Computed values

compound & symmetry & functional & result & measured \\
\hline
cotunnite-type MgH₂ & - & PET-OMat-S (machine-learned potential) & ΔEf -0.11 eV/atom & MgH2 (P42/mnm): formation enthalpy -74 kJ/mol (298 K) \\
monoclinic Li₂VGaO₄ & P2/m, no. 10 & SevenNet-0 (machine-learned potential) & atomic volume 9.4 Å³/atom & - \\